Computed values

[r2SCAN] Sc2InN [R-3m, no. 166], -1% uniaxial strain along [0001]: average volume per atom = 17.1 Å³ per atom
[HSE06] Ir2Te [P63/mmc, no. 194]: compression modulus = 209 GPa
[PBEsol] HfAg3 [P4/nmm, no. 129]: mean density of states in a window of roughly ±0.2 eV centred on EF = 0.444 states/eV per atom
[AM05] Co2Pd3Fe [Pmm2]: mean density of states in a window of roughly ±0.2 eV centred on EF = 1.005 states/eV per atom, spin polarization near EF = -72.90 %, highest spin magnetic moment among all atomic sites = 2.938 μB
[PBEsol] Sr4Ga6O12S [I-43m]: compression modulus = 81 GPa
[PET-OMat-S (machine-learned potential)] cubic perovskite SrFeO3 [Pm-3m, no. 221], +2% biaxial strain in the (001) plane, other dimensions held: E_strained − E_unstrained = 8.463 meV per atom, average in-plane stress (σxx + σyy)/2 (tensile > 0) = 5.379 GPa
[PBEsol] Cr3WTi2C6 [C2/m, no. 12]: mean density of states in a window of roughly ±0.4 eV centred on EF = 0.639 states/eV per atom, spin polarization near EF = 27.80 %, highest spin magnetic moment among all atomic sites = 0.976 μB
[r2SCAN+D4] C12H10CuN12 [P-1, no. 2], -1.5% biaxial strain in the (001) plane: net magnetic moment μ = 0.03 μB/atom